Computed values

Within r²SCAN+rVV10, the reaction SnCl2(g) → SnCl2* (addition to dangling bonds; the Sn atom bridges the two sites) at the two atoms of one dimer (bare Ge and bare Ge) on otherwise H-passivated Ge(001)-2×1 surface (2.56 nm² slab cell) (remark: not checked against measurements; one of the step's bonds has already formed) is found to have an adsorption energy before reaction (negative if bound) of -1.89 eV.
A C atom (bonded to O and 2 C, and to O of the surface) of intact adsorbed hexafluoroacetylacetone (enol) on fluorinated m-HfO<sub>2</sub>(001) with 7.6 bridging F/nm² (surface coverage 0.95 nm⁻²) was studied in r²SCAN ΔSCF on r²SCAN+rVV10 geometries (remark: not checked against measurements; one of several forms of this termination; the surface is metastable, as it has a lower form; at best metastable, as a reacted form is lower), where its core-level C 1s binding-energy shift (relative to C bonded to O and 2 C in gaseous Hhfac, 1.31, 1.36 and 1.52 Å from its heavy neighbours) equals 0.40 eV, its initial-state part of the C 1s shift (relative to C bonded to O and 2 C in gaseous Hhfac, 1.31, 1.36 and 1.52 Å from its heavy neighbours) equals 1.35 eV and its final-state (screening) part of the C 1s shift (relative to C bonded to O and 2 C in gaseous Hhfac, 1.31, 1.36 and 1.52 Å from its heavy neighbours) equals -0.95 eV.